Calculated properties

| Formula | Symmetry | System | Method | Remark | Result |
|---|---|---|---|---|---|
| V_O near the a-SiO2/a-InGaZnO4 interface | - | 2.2 Å into the amorphous InGaZnO4 from interface 1, total charge +1, reaction: H in the O vacancy → the vacancy + H on a nearby anion | HSE06 hybrid DFT | one path at one site in one model; an end point may not be fully relaxed; may include a change elsewhere in the stack; not checked against measurements | ETS − EIS 1.49 eV |
| free-standing (-101) slab of monoclinic (P21/c) Hf0.5Zr0.5O2 with 16 cation layers | - | plane-by-plane Hf/Zr ordering, uncovered surfaces | r²SCAN+rVV10 | not checked against measurements | eff. coordination no., cation layer 7 from the surface, avg. of both faces 6.8; eff. coordination no., cation layer 8 from the surface, avg. of both faces 6.8 |
| titanium mononitride (TiN) | Fm-3m | suspended (100)-oriented film, 0.64 nm in thickness,, thickness: 3 atomic layers, top-side adsorbate: ordered Cl at 5.6 atoms/nm², temperature: 300 K, transport direction: [011] | PBEsol on rescaled r²SCAN geometries | not checked against measurements | ballistic Landauer conductance per width 7.28 G₀/nm; specific ballistic conductance Gb/A 0.894 ×10¹⁵ S/m²; ballistic conductance per unit area normalised by its bulk value 0.705; σ/σ_bulk (same constant τ) 0.612; ballistic conductance normalized to the clean-film value in the same crystallographic direction 0.748 |
| an isolated pair of neutral Be and Re atoms | - | lowest electronic state found, relative to the separate atoms | scalar-relativistic Hartree-Fock | not checked against measurements; lacks spin-orbit coupling, which matters here | interaction energy at a separation of 0.7 Å 163.8 eV; interaction energy at a separation of 0.8 Å 100.2 eV; interaction energy at a separation of 0.9 Å 62.29 eV; interaction energy at a separation of 1 Å 39.60 eV; interaction energy at a separation of 1.1 Å 25.77 eV; interaction energy at a separation of 1.2 Å 17.20 eV |
| free pair of neutral rubidium and zirconium atoms | - | pair energy minus the sum of the isolated-atom energies, lowest state found | scalar-relativistic MP2 | not checked against measurements | interaction energy at a separation of 2.4 Å 1.000 eV; interaction energy at a separation of 2.6 Å 0.413 eV; interaction energy at a separation of 2.8 Å 0.079 eV; interaction energy at a separation of 3 Å -0.121 eV |
| Al | Fm-3m | in shear on (001) along [100], other stresses relaxed | r2SCAN meta-GGA | not checked against measurements; in r2SCAN an instability sets in before the peak | critical engineering shear strain at the stress peak 17.5 % |
| monoclinic (P21/c) HfO2 with Sr on 3.12% of the cation sites and compensating vacancies on 1.56% of the O sites | - | clamped to the polar phase's (001) plane at -2% biaxial strain, in its own lowest orientation, one quasi-random Hf31SrO63 cell | DFT-LDA | not checked against measurements | average clamped static dielectric constant 16.8; clamped out-of-plane static dielectric constant with the long axis normal to the film and the 2-fold axis in-plane 14.5; direction-averaged optical permittivity 4.98; minimum principal static dielectric constant (clamped, constant strain) 14.2; intermediate principal component of the static permittivity tensor (clamped) 17.7; highest principal static relative permittivity at constant strain 18.5 |
| amorphous SiO2 with one added Ag atom | - | defect charge 0, ensemble average over cells | DD-PBE0 on r²SCAN geometries | not checked against measurements; a learned potential made the glass | Em for migration 10 Å away from the lowest-energy site 0.96 eV |
| gas-phase dissociation Ir(acac)(C2H4)⁻ → Ir(acac)⁻ + C2H4 | - | acac: acetylacetonato | ωB97M-V//ωB97X-D3(BJ) | not checked against measurements; a ground state's spin is unsure | dissociation energy at 0 K 2.98 eV |
| absorbed moisture (a single H2O, molecular or as two -OH groups) in low-density amorphous InGaZnO4 at 5.53 g/cc | - | at a site beside a void where it rests at charge 0 as two hydroxyls, with O bonded to Ga at 1.97 Å, Zn at 2.01 Å, and O bonded to Ga at 1.90 Å, Ga at 1.91 Å, Fermi level at the conduction band minimum, against water vapour | HISS | a learned potential made the glass; not checked against measurements, and a related check on crystals missed; without dispersion; one site in one model; includes a lasting rearrangement of the glass | E_form, charge state 0 -0.91 eV |
| the gas-phase reaction BCl2(NEt2) → BCl(NEt2) + Cl | - | - | PBE0-D3(BJ) | - | B-Cl bond distance to the departing ligand in the reactant complex 1.770 angstrom; total Wiberg-Mayer bond index to the leaving ligand 1.11; relaxed force constant of the breaking bond 321 N/m; net charge on the dissociating ligand in the undissociated reactant from Bader analysis -0.72 e; unrelaxed electronic dissociation energy 507 kJ/mol |
| Si_Se in free-standing monolayer 2H-WSe2 | - | - | HSE06 hybrid DFT | - | highest thermodynamically stable charge state 0.00 e; most negative stable charge state -1 e |
| an isolated pair of neutral Cu and Pd atoms | - | lowest electronic state found, relative to the separate atoms | scalar-relativistic r²SCAN | not checked against measurements | interaction energy at a separation of 0.7 Å 589.6 eV; interaction energy at a separation of 0.8 Å 347.5 eV; interaction energy at a separation of 0.9 Å 213.5 eV; interaction energy at a separation of 1 Å 133.2 eV; interaction energy at a separation of 1.1 Å 83.18 eV; interaction energy at a separation of 1.2 Å 51.75 eV |
| free pair of neutral magnesium and phosphorus atoms | - | vs. Ecm, classical scattering on the repulsive part of V(r), lowest state found | scalar-relativistic ωB97M-V | not checked against measurements | momentum-transfer cross section at 100 eV 2.61 Å²; momentum-transfer cross section at 300 eV 1.40 Å²; momentum-transfer cross section at 1000 eV 0.637 Å²; momentum-transfer cross section at 3000 eV 0.251 Å² |
| Ni3Hf2Si4 | Cmce | at the r2SCAN equilibrium geometry, lattice constants ordered a < c < b | r²SCAN + Boltzmann transport with a constant relaxation time | this method missed its lab check on Hall coefficients for a constant mean free path; a component's sign depends on the scattering that is assumed; so anisotropic that a polycrystal's value can lie far from the mean | ordinary RH at 295 K (H ∥ a, low-field limit, negative if electron-like) 14.5 ×10⁻¹⁰ m³/C; initial slope dρ_H/dB of the ordinary Hall resistivity for B ∥ b at 295 K (negative if electron-like) 2.87 ×10⁻¹⁰ m³/C; low-field ordinary RH (295 K, H ∥ c) 1.56 ×10⁻¹⁰ m³/C; direction-averaged initial slope dρ_H/dB of the ordinary Hall resistivity at 295 K (negative if electron-like) 6.30 ×10⁻¹⁰ m³/C |
| wurtzite AlN with Lu on 33.3% of the cation sites | - | (0001) film at +2% biaxial strain, one quasi-random Al32Lu16N48 cell | DFT-LDA | the same calculation in r2SCAN+rVV10 missed its lab check | thickness-extensional coupling factor squared, k_t² 27.4 % |